Simulation summary

Calculations on a C atom (in C7H6O; bonded to H and 2 C; one of 5 alike) of reacted benzaldehyde (turned into C8H9O (with CH3 from the slab, on Si)) on amorphous SiO2 with surface densities of 2.1 OSi(CH3)3 and 2.1 OH per nm² (surface concentration Γ = 0.69 nm⁻²) with r2SCAN ΔSCF on r2SCAN+rVV10 geometries (remark: its lab check passed, but had no case like this; one small patch, and a learned potential made the glass; the surface is metastable, as it has a lower form; other products may be lower) yield a BE(C 1s) relative to E_vac of the surface prior to adsorption (single-line experimental calibration) of 289.26 eV.
With HSE06 ΔSCF on r2SCAN+rVV10 geometries, we obtain for a C atom (bonded to H, O and 2 C) of intact adsorbed AlMe2(OiPr) on β-Si3N4(0001) with 6.0 F and 6.0 NH per nm² (surface concentration Γ = 0.67 nm⁻²) (remark: its lab check passed, but had no case like this; at best metastable, as a reacted form is lower) a BE(C 1s) relative to E_vac of the surface prior to adsorption (single-line experimental calibration) of 291.06 eV.
Calculations on a C atom (in a molecule with no bond to the surface; bonded to N and 2 C; C-N 1.37 Å, C-C 1.40 to 1.41 Å) of intact adsorbed benzotriazole on hydroxyl-terminated α-Al2O3(0001) at a bridging OH coverage of 15.3 nm⁻² (surface concentration Γ = 0.73 nm⁻²) with r2SCAN ΔSCF on r2SCAN+rVV10 geometries (remark: its lab check passed, but had no case like this) yield a BE(C 1s) relative to E_vac of the surface prior to adsorption (single-line experimental calibration) of 290.05 eV.